## O vacancy in the near-interface region of amorphous SiO2 on a single MoS2 layer, 3.2 Å into the amorphous SiO2 from interface 1, total charge 0, reaction: Si-Si + H2O → Si-OH + H-Si
RPBE + transition-state theory with a kT/h prefactor results
remark: one path at one site in one model; an end point may not be fully relaxed; may include a change elsewhere in the stack; the reactants have a lower arrangement; not checked against measurements
log10 of the ZPE-corrected forward rate constant in s⁻¹ at 125 °C: -1.3
log10 of the ZPE-corrected forward rate constant in s⁻¹ at 400 °C: 4.7

## reaction NiCp2(g) + 20 H2O(g) → Ni(s) + 10 CO2(g) + 25 H2(g)
ωB97M-V with measured sublimation enthalpies results
remark: this method missed its lab check
ΔH_r at 298 K: 6.41 eV

## bare non-crystalline Al2O3, N atom (bonded to 3 H, and to Al of the surface) of intact adsorbed NH3, θ = 0.90 nm⁻²
PBEsol ΔSCF on r2SCAN+rVV10 geometries results
remark: one small patch, and a learned potential made the glass
N 1s BE (vs. E_vac of the adsorbate-free surface, one-point calibration to experiment): 407.59 eV

## beta-trisilicon tetranitride, substitutional germanium on the silicon site complexed with substitutional carbon on the silicon site (GeSi–CSi), charge +1, spin 1/2, about C1 symmetry, nucleus: Si with 4 N at 1.73 Å, 1.73 Å from the atom with the most spin
PBEsol on HSE06 geometries results
remark: the isotropic part lacks core polarization
²⁹Si Fermi contact term: 25.0 MHz
anisotropic HF interaction constant b for ²⁹Si (defined by A∥ = a + 2b): 0.67 MHz

## InSb (F-43m) with Mg on 1.56% of the In sites (2.3×10²⁰ cm⁻³), periodic array of neutral dopants, at the undoped r2SCAN+rVV10 lattice, no spin-orbit coupling
DFT-r2SCAN results
remark: not checked against measurements
depth of the Fermi level below the VBM: 0.125 eV
conduction band minimum relative to the Fermi level: 0.259 eV

## atomic H adsorbed on Al/Ir-terminated IrAl(110) precovered with 7.8 Cl per nm², 1.02 nm² cell
rev-vdW-DF2 results
shortest adsorbate-to-substrate H–Ir bond distance: 1.63 Å

## beta-Ga2O3 in C2/m, Sn on Ga's site next to a vacancy of O, on the Ga site with 4 O neighbours at a mean 1.84 Å and the O site with 3 Ga neighbours at a mean 1.91 Å, net spin 1 μB at charge +2 and 0 μB at charge +1, in a metastable form at charge +2
HISS results
remark: one charge is never the lowest (negative U); the pair isn't bound at some charges; such barriers missed their lab check, and real ones can be far lower
classical barrier to electron trapping by the defect in charge state +2, from configuration-coordinate curves: 1.26 eV
activation barrier for capture of an electron at charge +2, Marcus model: 1.36 eV

## amorphous oxide with a metal composition of In:Ga:Zn = 10:1:1, In atom (bonded to 5 O; to 6 O without the defect; 2.53 Å from the defect) at an O vacancy (charge +2; the missing O was bonded to 4 In; nearest metals In at 2.3 Å, In at 2.5 Å, In at 2.5 Å, In at 3.1 Å and In at 3.6 Å)
LAK on r2SCAN geometries results
remark: such values missed their lab check, which had only other elements; a learned potential made the glass; the sign means little, as η is near 1
indium-115 quadrupolar coupling C_Q: 201 MHz

## O on N's site with added H near the interface of pseudomorphic Al0.25Ga0.75N on GaN(0001), 3.4 Å into the Al0.25Ga0.75N from interface 1, the Ga face, (0001), of GaN against Al0.25Ga0.75N
HISS results
remark: one site in one model; a metastable level in HSE06; its depth differs with its charge; the same calculation in HSE06 missed its lab check
trap energy E_T − E_V for the +2/+1 transition, with respect to the GaN valence band: 3.81 eV

## Ge(100)-(2×1), with one OH and one H on each dimer, and every OH on the same side of the row, surface O atom (bonded to Ge, and to Ti of the adsorbate; level with the adsorbate-free surface's top heavy atom) beside the adsorbed product of the step O-H* + TiCl4 → O-TiCl3* + HCl, coverage 0.78 per nm²
r2SCAN on r2SCAN+rVV10 geometries results
remark: the product may have lower forms
Bader atomic charge q(O) in the electronic ground state: -1.10 e
Bader charge on O in the core-hole state, including the charge of the hole: -0.70 e

## the reaction cyclo[CCHCHCHCH]* → cyclo[CCCHCHCH]* + H* on Mo/N-terminated β-Mo2N(001)
harmonic transition-state theory on rev-vdW-DF2 results
remark: this method missed its lab check on barriers
log10(k_f/s⁻¹) at 200 °C: 8.4
log10(k_f/s⁻¹) at 300 °C: 9.2
log10(k_f/s⁻¹) at 400 °C: 9.9
log10 of the reverse rate coefficient in s⁻¹ per surface site at 300 °C, for unit coverages of the reacting species: 7.1

## one O guest atom on free-standing monolayer h-BN with a double vacancy (two neighbouring atoms removed)
r2SCAN+rVV10 results
remark: barely checked against measurements
atomic binding energy at the strongest binding site (free-atom reference, exothermic positive): 9.55 eV
relative energy at the most stable site, ½ O2 reference: -6.75 eV
deepest-site energy referenced to an adatom on the defect-free sheet: -8.01 eV

## GaSb (gallium(III) antimonide), antimony on the gallium site (SbGa), lowest-energy structure taken separately for each charge
DFT-HSE06 results
remark: a charge isn't stable at this strain; not checked against measurements
(+1/0) charge transition level above the VBM at +1.5% hydrostatic volume change: 0.619 eV
Fermi level above E_V at which the stable charge state changes between +1 and 0, with +2% biaxial strain in the (001) plane: 0.459 eV

## B1 lead monosulfide, interstitial hydrogen (H_{i})
DD-RSH-CAM results
remark: this method missed its lab check
highest thermodynamically stable charge state: 1 e
lowest stable net charge: 0.00 e

## ferroelectric orthorhombic hafnium(IV) oxide, oxygen-site vacancy complexed with substitutional carbon on the oxygen site (VO–CO), net charge +3, O site (CN = 3) + O site (CN = 4), symmetry C1
HSE06 at r2SCAN's lattice results
length of the defect's C-O bond: 1.396 Å

## a-GaZnO (Ga:Zn = 1:5), O atom (bonded to 3 Zn; to 4 Zn without the defect; 3.25 Å from the defect) at interstitial H (charge +1; as a hydroxyl; nearest metals Zn at 2.4 Å, Ga at 2.5 Å, Zn at 2.6 Å, Zn at 2.6 Å and Zn at 2.8 Å)
LAK on r2SCAN geometries results
remark: such values missed their lab check; a learned potential made the glass; includes a lasting rearrangement of the glass
¹⁷O NMR quadrupolar coupling parameter C_Q: 3.81 MHz

## CH adsorbed on Ir(211) precovered with 3.7 O per nm², 1.09 nm² cell
RPBE//rev-vdW-DF2 results
remark: the same calculation in rev-vdW-DF2 missed its lab check on clean surfaces
formation energy ΔE_f with respect to gaseous CH4 and H2: 1.19 eV
weakening of adsorption relative to the clean surface (positive if weaker): 0.38 eV

## bare rutile SnO2(110), ordered monolayer of the sulfonic acid C8H18O3S (R-SO3H → RSO3* + H*, R = octyl, H* on a surface anion), 4.66 molecules per nm², 2 per cell
rev-vdW-DF2 results
remark: sensitive to the slab's thickness; not every molecule is bonded to the surface
number of gauche defects in the tails: 0 per cell
number of adsorbate–surface bonds averaged over the molecules: 1 per molecule
average length of the bonds between the molecule's oxygen and surface tin: 2.15 Å

## GaAs (gallium monoarsenide), substitutional vanadium on the gallium site, charge -1, spin 3/2, about C3v symmetry, nucleus: As with 4 Ga at 2.44 to 2.45 Å, 6.31 Å from the atom with the most spin, mean of 3 alike
PBEsol on HSE06 geometries results
Voronoi atomic spin population ρ: 0.012 electrons

## α-Ga2O3:Ta (R-3c) with Ta_Ga on 3.12% of Ga sites, 1.3×10²¹ cm⁻³, q = 0 dopants in a periodic supercell, undoped-host r2SCAN lattice parameters, 1 site symmetry, scalar-relativistic
LAK on r2SCAN geometries results
remark: the same calculation in HSE06 missed its lab check; another form is close in energy, and other methods may prefer it
calculated energy gap change of the dopant-free host with an equal number of excess electrons in a homogeneous neutralizing background: -0.014 eV
electron optical effective mass (undoped host, same electron concentration, jellium background): 0.438 m₀
unscreened Drude plasma energy with the dopants replaced by jellium at the same free-electron density: 2.02 eV

## lutetium-doped wurtzite GaN (33.3% of cation sites), (0001) film, equibiaxial strain 0%, one SQS realization (Ga32Lu16N48), lowest unconstrained path found for polarization switching in 48 f.u.
HSE06 on r2SCAN+rVV10 geometries results
remark: not checked against measurements
switching barrier E_b: 63.4 meV per formula unit

## (100) silicon with a 2×1 dimer reconstruction and every dimer atom singly F-terminated, etch step (*Si)2SiF2 + Cl2(g) → (*Si)SiClF2 + *SiCl (Cl2 breaking the Si-Si back bond; once the site has reacted with 1 F2), A_cell = 1.18 nm²
r2SCAN+rVV10 results
remark: not checked against measurements
energy change on adsorption of the intact reactant (negative if bound): -0.24 eV
reaction energy from separated reactants to product at the most favorable site found: -2.88 eV

## ordinary Ge-Ge bond with 2 additional hydrogen atoms close to the interface between GeO2 and germanium(001), model 2, Ge side of interface 1, d = 0.0 Å
DFT-HSE06 results
remark: one site in one model; the passivant doesn't stay bonded at the defect
net spin magnetic moment in charge state +2: 0.00 μ_B

## a-SiO2 with 2.1 OSiMe3 nm⁻² and 2.1 OH nm⁻², recoil ejection of OH from the surface, surface-normal impulse toward the vacuum on all of OH, linked to the slab by 1 O–Si bond, its O located 4.09 Å below the uppermost atom, 1.45 nm² cell at 0 K
r2SCAN+rVV10 on r2SCAN geometries results
remark: not checked against measurements; a learned potential made the glass
unrelaxed removal energy of neutral OH (all atoms fixed): 6.15 eV